DFT results

Q: What does SCAN+rVV10 give for In8PAs7 (No. 6)?
A: The calculated energy gap between occupied and unoccupied states is 0.000 eV.

Task: estimate the DFT-r2SCAN result for Cd2Ir2Al3Sn (No. 8).
Answer: volumetric mass density 9.199 g/cm^3, average nearest-neighbor distance 2.611 Å, lattice parameter a 9.754 Å, b lattice parameter 3.883 Å, lattice constant c 7.718 Å and β angle of the conventional unit cell 92.44 degrees